With DFT-r2SCAN, we obtain for a (0001)-oriented α-quartz SiO2 surface in P3221 (9.1 Å thick film) an electron affinity of 4.26 eV. As measured, SiO2 (amorphous) has an electron affinity of 0.9 eV (298 K).